DFT results

| compound | symmetry | case | functional | remark | calculated E_gap [eV] | experimental value |
|---|---|---|---|---|---|---|
| CrWN₂ | P3̄m1 | - | revTPSS | doubtful | 0.0 | - |
| Mg3PbF8 | Cmmm | - | HSE06@PBE | - | 5.0 | - |
| HgCl₂ | R3̄m | - | HSE06@PBE | - | 3.2 | HgCl2 (Pnma): band gap 4.4 eV |
| Zr₃Ge₃N₈ | C2 | (100) biaxial strain, ε = -0.5% | B3LYP | - | 3.2 | - |
| YHF | F4̄3m | - | optB86b-vdW | - | 0.0 | - |
| ScAlSb₂ | P3m1 | at 4 GPa | HSEsol | - | 1.5 | - |
| GaAl₂PAs₂ | Imm2 | - | WC | - | 1.4 | - |
| pyrochlore Y₂Mn₂O₇ | - | - | r2SCAN+rVV10 | - | 1.9 | - |